Crystal & Space group & Method & Lowest ω_opt(Γ) (< 0 if imaginary) [1/cm] \\
\hline
Y3CuGa2Al3 & P-62m & PET-OMAD-S (machine-learned potential) & 111.1 \\